crystal & symmetry & theory & result \\
\hline
orthorhombic AuSbS & Pca2$_1$, orthorhombic & HSE06 with spin-orbit coupling & CBM spin splitting (HSE06) 47 meV; E$_g$ (HSE06+SOC) 0.56 eV; HSE06 spin splitting at the valence band maximum 142 meV; HSE06 lowest direct band gap minus fundamental band gap, both including spin–orbit coupling 0.29 eV; valley splitting at the valence band maximum (HSE06) 142 meV \\
orthorhombic Sc(SeH)S & Cmc2$_1$, orthorhombic & HSE06 with spin-orbit coupling & CBM spin splitting (HSE06) 0.000 meV; E$_g$ (HSE06+SOC) 1.75 eV; HSE06 spin splitting at the valence band maximum 0.000 meV; Rashba parameter at the valence band maximum (HSE06) 0.02 eV Å; HSE06 lowest direct band gap minus fundamental band gap, both including spin–orbit coupling 0.59 eV; valley splitting at the valence band maximum (HSE06) 0.000 meV \\
BiF5 & I4/m & HSE06 with spin-orbit coupling & CBM spin splitting (HSE06) 0.000 meV; E$_g$ (HSE06+SOC) 3.92 eV; HSE06 spin splitting at the valence band maximum 0.000 meV; HSE06 Rashba coefficient α$_R$ at the CBM 0.00 eV Å; Rashba parameter at the valence band maximum (HSE06) 0.00 eV Å; HSE06 lowest direct band gap minus fundamental band gap, both including spin–orbit coupling 0.26 eV \\
monoclinic Tl$_3$PTeSe$_2$ & Cm, monoclinic & HSE06 with spin-orbit coupling & CBM spin splitting (HSE06) 42 meV; E$_g$ (HSE06+SOC) 0.93 eV; HSE06 VB-edge uniaxial spin fraction 88 %; HSE06 spin splitting at the valence band maximum 13 meV; Rashba parameter at the valence band maximum (HSE06) 0.37 eV Å; HSE06 lowest direct band gap minus fundamental band gap, both including spin–orbit coupling 0.16 eV \\
Tl3PO4 & P63 & HSE06 with spin-orbit coupling & CBM spin splitting (HSE06) 30 meV; E$_g$ (HSE06+SOC) 3.07 eV; HSE06 spin splitting at the valence band maximum 11 meV; HSE06 lowest direct band gap minus fundamental band gap, both including spin–orbit coupling 0.41 eV; valley splitting at the valence band maximum (HSE06) 0.000 meV \\
monoclinic La$_2$Bi$_3$Te$_3$I$_9$ & Cm, monoclinic & HSE06 with spin-orbit coupling & CBM spin splitting (HSE06) 152 meV; HSE06 k-linear spin-splitting coefficient at the CBM 1.95 eV Å; Rashba contribution to the spin texture at the conduction band edge (HSE06) 99 %; single-axis share of the spin texture at the conduction band minimum in HSE06 51 %; overall single-axis fraction of the CBM spin texture (HSE06) 51 %; valley splitting at the valence band maximum (HSE06) 0.000 meV \\
trigonal BaZnO$_2$ & P3$_1$21, trigonal & HSE06 with spin-orbit coupling & CBM spin splitting (HSE06) 0.000 meV; E$_g$ (HSE06+SOC) 3.98 eV; HSE06 spin splitting at the valence band maximum 5 meV; HSE06 Rashba coefficient α$_R$ at the CBM 0.00 eV Å; HSE06 lowest direct band gap minus fundamental band gap, both including spin–orbit coupling 0.01 eV; valley splitting at the valence band maximum (HSE06) 0.000 meV \\
orthorhombic AgAuTe & Cmcm, orthorhombic & HSE06 with spin-orbit coupling & CBM spin splitting (HSE06) 0.000 meV; E$_g$ (HSE06+SOC) 0.39 eV; HSE06 spin splitting at the valence band maximum 0.000 meV; HSE06 Rashba coefficient α$_R$ at the CBM 0.00 eV Å; Rashba parameter at the valence band maximum (HSE06) 0.00 eV Å; HSE06 lowest direct band gap minus fundamental band gap, both including spin–orbit coupling 0.43 eV \\
orthorhombic GaHTe & Cmc2$_1$, orthorhombic & HSE06 with spin-orbit coupling & CBM spin splitting (HSE06) 25 meV; E$_g$ (HSE06+SOC) 2.83 eV; HSE06 spin splitting at the valence band maximum 0.000 meV; Rashba parameter at the valence band maximum (HSE06) 0.02 eV Å; HSE06 lowest direct band gap minus fundamental band gap, both including spin–orbit coupling 0.30 eV; valley splitting at the valence band maximum (HSE06) 0.000 meV \\
AgBiAs2S6 & P312 & HSE06 with spin-orbit coupling & CBM spin splitting (HSE06) 482 meV; E$_g$ (HSE06+SOC) 1.96 eV; HSE06 spin splitting at the valence band maximum 12 meV; HSE06 lowest direct band gap minus fundamental band gap, both including spin–orbit coupling 0.18 eV; valley splitting at the valence band maximum (HSE06) 12 meV \\
orthorhombic Li$_2$GeSe$_3$ & Cmc2$_1$, orthorhombic & HSE06 with spin-orbit coupling & CBM spin splitting (HSE06) 9 meV; E$_g$ (HSE06+SOC) 2.50 eV; HSE06 VB-edge uniaxial spin fraction 99 %; HSE06 spin splitting at the valence band maximum 14 meV; Rashba parameter at the valence band maximum (HSE06) 0.22 eV Å; HSE06 lowest direct band gap minus fundamental band gap, both including spin–orbit coupling 0.31 eV \\
Al(SeH)Se & Pma2 & HSE06 with spin-orbit coupling & CBM spin splitting (HSE06) 11 meV; E$_g$ (HSE06+SOC) 3.88 eV; HSE06 VB-edge uniaxial spin fraction 100 %; HSE06 spin splitting at the valence band maximum 34 meV; Rashba parameter at the valence band maximum (HSE06) 0.37 eV Å; HSE06 lowest direct band gap minus fundamental band gap, both including spin–orbit coupling 0.16 eV \\